Formula	Symmetry	Case	Functional	Remark	Specific surface energy [J/m²]
hexagonal TaW₂MoP₄(112̄0) surface	No. 187	d_slab = 8.1 Å	SOGGA	doubtful: it includes the strain energy of another functional's geometry	2.86